{"compound": "Al3YN4", "space_group": "Cm, no. 8", "system": "Y-site Pb, alloy with ordered site occupancies", "method": "r2SCAN", "remark": "this charge state isn't settled", "Bader charge of the Pb atom in charge state +1 [e]": 1.52, "Bader charge of the Pb atom in charge state -1 [e]": 0.88}
{"compound": "AlGaSb2", "space_group": "P-4m2, no. 115", "system": "Al-site Pb, alloy with ordered site occupancies", "method": "r2SCAN+rVV10", "Bader charge of the Pb atom in charge state +1 [e]": 0.24, "Bader charge of the Pb atom in charge state 0 [e]": 0.29}